Computed values

At the GGA-PBEsol level, rutile cobalt difluoride (remark: not the ground state) shows a net spin moment of 1.00 μ_B/atom.
According to rSCAN, monoclinic ordered Sn0.5Ge0.5S [Cm] (remark: doubtful: it relaxed to a cell whose proportions differ from the given one's by over 8%) has a volume of 23.3 A^3/atom.
According to GGA-PBE, CaPbTi2O5Se [Amm2] has a D_calc of 5.227 g/cm3, a mean distance to the closest neighbouring atom of 2.041 Å, a unit-cell edge length a of 3.622 Å, a length of lattice vector b of 8.966 Å, a c of 9.821 Å and an average distance from the Se site to its 2 nearest neighbors of 2.663 Å.
According to PET-OMat-S (machine-learned potential), trigonal ordered CdS0.5Se0.5 [P3m1] has a volume of 28.0 A^3/atom.